DFT results

Within r²SCAN, a Ga atom (bonded to 4 O at 1.80 to 1.86 Å) in amorphous Ga2O3 (defect-free, quenched sample 3) (remark: such values missed their lab check; a learned potential made the glass) is found to have a C_Q(⁷¹Ga) of -18.4 MHz and an asymmetry parameter η of the electric field gradient tensor of 0.77.

Within DD-RSH-CAM, antimony substituting for indium (SbIn) in ZnInGaO4 (IGZO) [R3m] (remark: this charge state isn't settled) is found to have a nearest-neighbour Sb–O distance, charge state +2 of 2.00 angstrom, an off-center distance of the Sb dopant, charge state +2 of 0.01 angstrom, a nearest-neighbour Sb–O distance, charge state 0 of 2.21 angstrom and an off-center distance of the Sb dopant, charge state 0 of 0.11 angstrom.

the fluorine-on-oxygen substitutional defect in amorphous indium-gallium-zinc oxide (In:Ga:Zn molar ratio of 2:2:1) (first shell of the O site before the defect is introduced: Ga at 1.79 Å, In at 2.10 and 2.12 Å) was studied in r²SCAN (remark: a learned potential made the glass; not checked against measurements; one site in one model; in a larger cell the conduction band may take its electrons), where its transition level (+/-) below E_c equals -0.85 eV.

WC (tungsten monocarbide) [P-6m2] (WC-type phase, under pure shear stress on (10-10) along [-12-10]) was studied in r²SCAN, where its stiffness of the softest long-wavelength acoustic mode at a shear strain of 24.5% equals 40.5 GPa.